## C10H5ClSe3 (P-1)
rVV10 results
average electron effective mass: 2.05 m0

## C10H10Br2N2Pd (C2/m), -3% biaxial strain in the (100) plane
r2SCAN+rVV10 results
remark: doubtful
average electron effective mass: 1.96 m0

## Cs2HgSe2 (C2/m), on the lattice of Cs2HgPo2
DFT (PBEsol) results
remark: doubtful: a control may not isolate what it is meant to, or may not be quite as described
average electron effective mass: 0.40 m0

## CuBS2 (P2_1)
DFT-LDA results
remark: doubtful
average electron effective mass: 0.96 m0

## K2CdSnI6 (R3)
AM05 results
average electron effective mass: 0.36 m0

## Cd2LuSbO6 (C2/m)
r2SCAN meta-GGA results
average electron effective mass: 0.26 m0

## Sn2GeS6 (R-3)
vdW-DF-C09 results
average electron effective mass: 0.33 m0

## nitrogen dioxide (NO2) (P2_1/c)
rev-vdW-DF2 results
remark: doubtful
average electron effective mass: 4.31 m0

## In3Sc2N5 (C2/m), +2% uniaxial strain along [001]
r2SCAN meta-GGA results
average electron effective mass: 0.19 m0

## Ag6SbPSe6 (R3)
PBEsol+D3(BJ) results
average electron effective mass: 0.37 m0

## Ag2MgSiO4 (I-4), at 2 GPa
TASK results
average electron effective mass: 0.43 m0

## C14H12Cl6Si2 (P-1), at 1.5 GPa
HSE06+D3 results
average electron effective mass: 1.67 m0

## Ca4SbBr5 (C2/m), +3% uniaxial strain along [010]
r2SCAN meta-GGA results
average electron effective mass: 0.51 m0

## Sr2HFBr2 (P-4m2)
DFT (PBEsol) results
average electron effective mass: 0.45 m0

## CsNaTlBi (R3m)
DFT (PBEsol) results
remark: doubtful: the gap is so narrow that the bands may be inverted
average electron effective mass: 0.26 m0

## Cs2Mg2KTlTe4 (Cm), +4.5% shear strain between [100] and [010]
DFT (PBEsol) results
remark: doubtful
average electron effective mass: 0.41 m0

## Sc2Al2B3N7 (Imm2)
r2SCAN meta-GGA results
average electron effective mass: 0.54 m0

## C2H6Hg2O6S2 (C2/c)
r2SCAN+D3(BJ) results
average electron effective mass: 0.65 m0

## C6F4BrNO (P2_1)
rVV10 results
remark: doubtful: two programs disagree under rVV10
average electron effective mass: 2.96 m0

## 3R-MoS2 (R3m), +1.5% shear strain between [1-100] and [0001]
r2SCAN+D3(BJ) results
remark: doubtful
average electron effective mass: 0.67 m0
experiment: MoS2 (P63/mmc): electron mass 0.85 m_e (approximate, electron-doped surface layer, density of order 1e13 cm-2, ARPES)

## C7H7NO3Te (P-1)
r2SCAN+rVV10 results
average electron effective mass: 2.74 m0

## SrCF (C2/m)
WC results
average electron effective mass: 0.82 m0

## HfSn4S8Se2 (P3m1)
r2SCAN+rVV10 results
average electron effective mass: 0.51 m0

## Se (C2/c), at 4 GPa
PBEsol+D3 results
remark: doubtful: the gap is so narrow that the bands may be inverted
average electron effective mass: 0.18 m0